{"formula": "Ta2VC3", "sg": "C2/c", "xc": "DFT (r2SCAN)", "calculated band-gap energy [eV]": 0.00}